First-principles data

crystal  space group  system  theory  remark  result
cubic In1 La7  Fm-3m  +1.5% uniaxial strain along [110]  HISS  -  average DOS within approximately ±0.2 eV of the Fermi level 1.164 states/eV per atom; energy difference ΔE with respect to the unstrained lattice 0.142 meV/atom; applied uniaxial stress (σ > 0 for tension) 0.286 GPa
tetragonal Al4 Cu3 Pt1  P4/mmm  -  r²SCAN+rVV10  -  average DOS within approximately ±0.2 eV of the Fermi level 0.236 states/eV per atom
hexagonal Fe6 Ge2 Si1  P-62m  -  optB88-vdW  -  average DOS within approximately ±0.2 eV of the Fermi level 0.646 states/eV per atom; spin polarization around the Fermi energy -56.61 %; maximum atom-resolved spin moment 2.292 Bohr magnetons
rhombohedral Au1 Ca2 Pd3  R-3m  -  PBEsol  -  average DOS within approximately ±0.2 eV of the Fermi level 0.464 states/eV per atom; Hill shear modulus 44.43 GPa; Young's modulus (Voigt–Reuss–Hill average) 117.2 GPa; elastic stiffness coefficient c<sub>11</sub> 169.0 GPa; elastic stiffness coefficient c<sub>12</sub> 72.25 GPa; elastic stiffness coefficient c<sub>13</sub> 74.37 GPa
tetragonal Rh2 Ti1 V3  P4mm  -  optB88-vdW  -  average DOS within approximately ±0.2 eV of the Fermi level 1.230 states/eV per atom
tetragonal Ga1 Ti2 Zn1  P4/mmm  -  HSE06  -  average DOS within approximately ±0.2 eV of the Fermi level 0.598 states/eV per atom; mean magnitude of the group velocity on the Fermi surface 4.589 10⁵ m/s; Hill shear modulus 59.78 GPa; Young's modulus (Voigt–Reuss–Hill average) 153.8 GPa; elastic stiffness coefficient c<sub>11</sub> 169.2 GPa; elastic stiffness coefficient c<sub>12</sub> 99.54 GPa
hexagonal Al1 Pd3  P6<sub>3</sub>/mmc  on the lattice of Ag3Al  PBEsol  -  average DOS within approximately ±0.2 eV of the Fermi level 0.906 states/eV per atom
tetragonal Al5 Ir1 Ni2 Ru2  P4mm  -1.5% uniaxial strain along [100]  PBEsol  -  average DOS within approximately ±0.2 eV of the Fermi level 0.432 states/eV per atom; energy difference ΔE with respect to the unstrained lattice 1.956 meV/atom; applied uniaxial stress (σ > 0 for tension) -3.388 GPa
Ru7Pd  Im-3m  on the lattice of Fe7Pd  r2SCAN  -  average DOS within approximately ±0.2 eV of the Fermi level 1.542 states/eV per atom
tetragonal Nb1 Ru2 Zr1  P4/mmm  -  HSE06  doubtful: the k-mesh, or the interpolation on it, may be too coarse  average DOS within approximately ±0.2 eV of the Fermi level 0.491 states/eV per atom; mean magnitude of the group velocity on the Fermi surface 4.264 10⁵ m/s
tetragonal Mo2 Si2 Ti1 Zr1  I4mm  on the lattice of TiZrTa2Si2  r2SCAN  -  average DOS within approximately ±0.2 eV of the Fermi level 0.565 states/eV per atom
tetragonal Cu3 Sn1  I4/mmm  -  r2SCAN  -  average DOS within approximately ±0.2 eV of the Fermi level 0.223 states/eV per atom; mean magnitude of the group velocity on the Fermi surface 10.34 10⁵ m/s; direction-averaged Drude plasma frequency 7.721 eV; in-plane Drude plasma frequency 7.803 eV; Drude plasma energy ħω_p along the c axis 7.553 eV; direction-averaged ρλ 9.441 10⁻¹⁶ Ω m²
YCuAg  Cmcm  -  PBEsol  -  average DOS within approximately ±0.2 eV of the Fermi level 0.626 states/eV per atom; Hill shear modulus 34.42 GPa; Young's modulus (Voigt–Reuss–Hill average) 91.80 GPa; direction-averaged Drude plasma frequency 4.479 eV; direction-averaged ρλ 13.12 10⁻¹⁶ Ω m²; ν<sub>H</sub> 0.333
cubic Ca3 Ga1 O1  Pm-3m  -  r2SCAN  -  average DOS within approximately ±0.2 eV of the Fermi level 0.659 states/eV per atom; direction-averaged Drude plasma frequency 3.755 eV; direction-averaged ρλ 15.30 10⁻¹⁶ Ω m²
tetragonal Cd1 Ga1 Zr4  I422  +2% uniaxial strain along [110], other dimensions held  rev-vdW-DF2  -  average DOS within approximately ±0.2 eV of the Fermi level 1.139 states/eV per atom
Fe2NiGa  F-43m  -  HSEsol  -  average DOS within approximately ±0.2 eV of the Fermi level 0.501 states/eV per atom; spin polarization around the Fermi energy -48.61 %; maximum atom-resolved spin moment 3.114 Bohr magnetons
ZrNbWPd  Immm  +2% uniaxial strain along [010]  HSEsol  -  average DOS within approximately ±0.2 eV of the Fermi level 0.625 states/eV per atom; energy difference ΔE with respect to the unstrained lattice 3.696 meV/atom; applied uniaxial stress (σ > 0 for tension) 3.023 GPa
tetragonal Si2 Ta1 Ti2  P4/mbm  -  AM05  -  average DOS within approximately ±0.2 eV of the Fermi level 0.431 states/eV per atom
orthorhombic vanadium(II) sulfide (VS)  Pnma  +0.5% biaxial strain in the (001) plane  vdW-DF2  -  average DOS within approximately ±0.2 eV of the Fermi level 0.815 states/eV per atom; energy difference ΔE with respect to the unstrained lattice 0.170 meV/atom; average in-plane stress (σ<sub>xx</sub> + σ<sub>yy</sub>)/2 (tensile > 0) 0.955 GPa
211 MAX phase Ti<sub>2</sub>AlC  -  -  PBEsol  -  average DOS within approximately ±0.2 eV of the Fermi level 0.341 states/eV per atom
tetragonal Ni1 Si2 V2  P4/mbm  -  r²SCAN+rVV10  -  average DOS within approximately ±0.2 eV of the Fermi level 0.838 states/eV per atom
orthorhombic Cu1 Ga3 Mg2  Pmm2  -  r²SCAN+rVV10  -  average DOS within approximately ±0.2 eV of the Fermi level 0.300 states/eV per atom
orthorhombic Al1 Cd1 In1 Sc1  Pmmm  -  HSE06  -  average DOS within approximately ±0.2 eV of the Fermi level 0.272 states/eV per atom; Hill shear modulus 48.85 GPa; Young's modulus (Voigt–Reuss–Hill average) 120.2 GPa; ν<sub>H</sub> 0.230; polycrystalline longitudinal sound velocity 4.786 km s⁻¹; speed of sound (shear waves, polycrystal) 2.833 km s⁻¹
cubic Co1 Fe1 Ga1 V1  F-43m  +1.6% biaxial strain in the (001) plane  r2SCAN  doubtful  average DOS within approximately ±0.2 eV of the Fermi level 0.562 states/eV per atom; mean magnitude of the group velocity on the Fermi surface 2.056 10⁵ m/s; spin polarization around the Fermi energy 57.76 %; maximum atom-resolved spin moment 1.153 Bohr magnetons; energy difference ΔE with respect to the unstrained lattice 2.489 meV/atom; average in-plane stress (σ<sub>xx</sub> + σ<sub>yy</sub>)/2 (tensile > 0) 2.369 GPa